the gas-phase dissociation ReMe3⁺ → ReMe2 + CH3⁺ | ωB97M-V//ωB97X-D3(BJ) (remark: not checked against measurements) | ΔE$_{diss}$(0 K) 5.73 eV
the gas-phase dissociation AlMe(NEtMe)⁺ → AlMe⁺ + NEtMe | ωB97M-V//ωB97X-D3(BJ) (remark: not checked against measurements) | ΔE$_{diss}$(0 K) 4.19 eV
gas-phase release of a singly charged chlorine cation from FeCl$_2$(CO)⁺ to form FeCl(CO) | ωB97M-V//ωB97X-D3(BJ) (remark: not checked against measurements) | ΔE$_{diss}$(0 K) 7.06 eV
ZrBr$_3$⁺ + Br dissociation pathway of isolated ZrBr$_4$⁺ | ωB97M-V//ωB97X-D3(BJ) (remark: not checked against measurements) | ΔE$_{diss}$(0 K) 1.44 eV
loss of C6H6 from gas-phase Mo(C6H6)(CO)3⁺ to form Mo(CO)3⁺ | ωB97M-V//ωB97X-D3(BJ) (remark: not checked against measurements) | ΔE$_{diss}$(0 K) 3.40 eV
gas-phase dissociation SbPhCl2⁻ → SbPhCl⁻ + Cl | ωB97M-V//ωB97X-D3(BJ) (remark: not checked against measurements) | ΔE$_{diss}$(0 K) 3.41 eV
gas-phase dissociation SiH(NsBu2)⁺ → Si(NsBu2)⁺ + H | ωB97M-V//ωB97X-D3(BJ) (remark: not checked against measurements) | ΔE$_{diss}$(0 K) 1.26 eV
gas-phase dissociation Ge(allyl)Cl3⁺ → GeCl3 + allyl⁺ | ωB97M-V//ωB97X-D3(BJ) (remark: not checked against measurements) | ΔE$_{diss}$(0 K) 1.41 eV
unimolecular decomposition of the isolated MoCl$_4$(OH) cation to MoCl$_4$ + OH⁺ | ωB97M-V//ωB97X-D3(BJ) (remark: not checked against measurements) | ΔE$_{diss}$(0 K) 6.14 eV
the gas-phase dissociation SO2Cl2⁺ → SOCl2⁺ + O | ωB97M-V//ωB97X-D3(BJ) (remark: not checked against measurements) | ΔE$_{diss}$(0 K) 2.86 eV
gas-phase dissociation InH2(NMe2)⁻ → InH(NMe2) + H⁻ | ωB97M-V//ωB97X-D3(BJ) (remark: not checked against measurements) | ΔE$_{diss}$(0 K) 2.77 eV
the gas-phase dissociation GeCl2(thf)⁻ (in loosely held pieces) → GeCl(thf) + Cl⁻, thf: tetrahydrofuran | ωB97M-V//ωB97X-D3(BJ) (remark: not checked against measurements) | ΔE$_{diss}$(0 K) 1.54 eV
the gas-phase dissociation SO2Cl2⁻ → SO2Cl + Cl⁻ | ωB97M-V//ωB97X-D3(BJ) (remark: not checked against measurements) | ΔE$_{diss}$(0 K) 1.72 eV
gas-phase dissociation GaMe2(CH2Ph)⁺ → GaMe(CH2Ph)⁺ + CH3 | ωB97M-V//ωB97X-D3(BJ) (remark: not checked against measurements) | ΔE$_{diss}$(0 K) 1.57 eV
the gas-phase dissociation MoCl2Br2⁻ → MoCl2Br + Br⁻ | ωB97M-V//ωB97X-D3(BJ) (remark: not checked against measurements) | ΔE$_{diss}$(0 K) 2.41 eV
gas-phase dissociation SnCl2(OEt)⁺ → SnCl2 + OEt⁺ (rearranged) | ωB97M-V//ωB97X-D3(BJ) (remark: not checked against measurements; the ion is at best metastable) | ΔE$_{diss}$(0 K) -0.66 eV
the gas-phase dissociation SnCl2(NCMe)⁺ → SnCl(NCMe)⁺ + Cl, NCMe: acetonitrile | ωB97M-V//ωB97X-D3(BJ) (remark: not checked against measurements) | ΔE$_{diss}$(0 K) 1.48 eV
the gas-phase dissociation TeOF3⁺ → TeOF2⁺ + F | ωB97M-V//ωB97X-D3(BJ) (remark: not checked against measurements; a ground state's spin is unsure) | ΔE$_{diss}$(0 K) 1.95 eV
unimolecular decomposition of the isolated CF$_3$OCH$_3$ cation to CF$_3$O + CH$_3$⁺, parent molecule: methyl trifluoromethyl ether | ωB97M-V//ωB97X-D3(BJ) (remark: not checked against measurements) | ΔE$_{diss}$(0 K) 2.51 eV
the gas-phase dissociation PhNO2⁻ → C6H4NO2⁻ (SMILES O=[N+]([O-])c1[c]cccc1) + H, parent molecule: nitrobenzene | ωB97M-V//ωB97X-D3(BJ) (remark: not checked against measurements) | ΔE$_{diss}$(0 K) 3.89 eV
gas-phase dissociation ZrCl3(Me-amd)⁺ → ZrCl2(Me-amd)⁺ + Cl, Me-amd: N,N'-dimethylacetamidinato | ωB97M-V//ωB97X-D3(BJ) (remark: not checked against measurements) | ΔE$_{diss}$(0 K) 2.39 eV
gas-phase dissociation InMe(OtBu)⁺ → In(OtBu) + CH3⁺ | ωB97M-V//ωB97X-D3(BJ) (remark: not checked against measurements) | ΔE$_{diss}$(0 K) 4.12 eV
bond cleavage in isolated NbCl$_5$(OH$_2$)⁻ giving NbCl$_5$⁻ + H$_2$O | ωB97M-V//ωB97X-D3(BJ) (remark: not checked against measurements) | ΔE$_{diss}$(0 K) 0.52 eV
the gas-phase dissociation TeCl2⁺ → TeCl + Cl⁺ | ωB97M-V//ωB97X-D3(BJ) (remark: not checked against measurements) | ΔE$_{diss}$(0 K) 6.68 eV
the gas-phase dissociation TiH3⁺ (rearranged) → TiH2⁺ (rearranged) + H | ωB97M-V//ωB97X-D3(BJ) (remark: not checked against measurements) | ΔE$_{diss}$(0 K) 2.36 eV
the gas-phase dissociation Mo(O)EtCl⁻ (rearranged) → Mo(O)Et + Cl⁻ | ωB97M-V//ωB97X-D3(BJ) (remark: not checked against measurements) | ΔE$_{diss}$(0 K) 3.55 eV
gas-phase dissociation EtPO3H2⁺ → CH2P(O)(OH)2 + CH3⁺, parent molecule: ethylphosphonic acid | ωB97M-V//ωB97X-D3(BJ) (remark: not checked against measurements) | ΔE$_{diss}$(0 K) 3.60 eV
unimolecular decomposition of isolated TiBr⁺ to Ti and Br⁺ | ωB97M-V//ωB97X-D3(BJ) (remark: not checked against measurements; includes a large, rough spin-orbit shift; a ground state's spin is unsure) | ΔE$_{diss}$(0 K) 8.42 eV
gas-phase dissociation Ru(allyl)I(CO)3⁻ (rearranged) → Ru(allyl)I(CO)2⁻ + CO | ωB97M-V//ωB97X-D3(BJ) (remark: not checked against measurements) | ΔE$_{diss}$(0 K) 0.44 eV
unimolecular decomposition of the isolated TaCl$_2$(NH$_2$) cation to TaCl$_2$ + NH$_2$⁺ | ωB97M-V//ωB97X-D3(BJ) (remark: not checked against measurements; a ground state's spin is unsure) | ΔE$_{diss}$(0 K) 8.67 eV
gas-phase dissociation Te(SiMe3)Cl⁻ → TeCl⁻ + SiMe3 | ωB97M-V//ωB97X-D3(BJ) (remark: not checked against measurements) | ΔE$_{diss}$(0 K) 2.34 eV
the gas-phase dissociation Rh(MeCp)(C2H4)⁻ → Rh(C2H4)⁻ + MeCp | ωB97M-V//ωB97X-D3(BJ) (remark: not checked against measurements; spin-contaminated) | ΔE$_{diss}$(0 K) 3.79 eV